Calculations on a Mn atom occupying a Ti lattice site (Mn(Ti)) (site 6 of 6) in trigonal Ti2CN in P3m1, #156 (1 of 24 replaced) with MACE-MPA-0 (machine-learned potential) yield a substitutional energy of 3.4 eV. With r2SCAN, we obtain for tetragonal Sn2CuPt9 in P4/mmm, #123 a unit-cell edge length a of 3.971 Å and a length of lattice vector c of 11.93 Å. Calculations on triclinic Cu4SrBa3O6 in P1, #1 with PBEsol yield a formation enthalpy of -1.7 eV/atom. With HSEsol, we obtain for a Fe atom occupying an In lattice site (Fe(In)) in hexagonal InSc2Se in P6_3/mmc, #194 (1 of 8 replaced) a density of states N(E) averaged over approximately EF ± 0.4 eV of 0.427 states/eV per atom, a spin polarization ratio near the Fermi energy of 3.04 %, a total magnetization of the cell of 0.548 μ_B and a largest local spin magnetic moment μ_spin of 3.005 μ_B.